Hf2Zr2TiN5 in I4mm, (110) surface, 9.0 Å film; DFT-PBEsol; surface energy σ 1.61 J/m^2
HgZnS2 in No. 160, (11-20)-oriented surface, film thickness 7.9 Å; Stillinger-Weber (force field); surface energy σ 0.87 J/m^2
FeAsSe in P21/c, (010) surface, 5.8 Å film; HISS (remark: doubtful: it includes the strain energy of another functional's geometry); surface energy σ 1.08 J/m^2
Cs2SnBrI3 in No. 71, (100)-oriented surface, film thickness 5.8 Å; DFT-HSE06 (remark: doubtful: the k-mesh, or the interpolation on it, may be too coarse); surface energy σ 0.06 J/m^2
ZnSiO3 in Pnc2, (010) surface, 3.6 Å film; DFT-PBEsol; surface energy σ 1.12 J/m^2
In2Ga2N3As in No. 156, (11-20)-oriented surface, film thickness 8.9 Å; SevenNet-0 (machine-learned potential); surface energy σ 0.44 J/m^2
BaTiPt in P4/nmm, (101) surface, 11.6 Å film; DFT-HSE06 (remark: doubtful: it includes the strain energy of another functional's geometry); surface energy σ 0.95 J/m^2
ZnCN2 in No. 122, (110)-oriented surface, film thickness 15.5 Å; PET-OMAD-S+D3(BJ) (machine-learned potential); surface energy σ 0.50 J/m^2
Fe2Co in P-3m1, (10-10) surface, 10.3 Å film; DFT-PBEsol; surface energy σ 3.03 J/m^2
CuAlSe2 in No. 84, (101)-oriented surface, film thickness 12.5 Å; DFT (LDA) (remark: doubtful: it includes the strain energy of another functional's geometry); surface energy σ 0.45 J/m^2
Al2SSe2 in No. 44, (110)-oriented surface, film thickness 10.8 Å; DFT-HSE06; surface energy σ 0.44 J/m^2
YIr2B2 in No. 70, (010)-oriented surface, film thickness 6.9 Å; DFT (LDA) (remark: doubtful: it includes the strain energy of another functional's geometry); surface energy σ 2.41 J/m^2
ZrCoSi in No. 129, (100)-oriented surface, film thickness 5.6 Å; MACE-MPA-0 (machine-learned potential); surface energy σ 2.39 J/m^2
NiCu8Ga6 in No. 148, (10-11)-oriented surface, film thickness 11.0 Å; HSEsol (remark: doubtful: it includes the strain energy of another functional's geometry); surface energy σ 1.34 J/m^2
Mg2Cd2STe3 in No. 8, (010)-oriented surface, film thickness 11.1 Å; DFT-HSE06; surface energy σ 0.29 J/m^2
La8AgSn2 in No. 12, (010)-oriented surface, film thickness 8.0 Å; DFT-HSE06 (remark: doubtful: it includes the strain energy of another functional's geometry); surface energy σ 0.75 J/m^2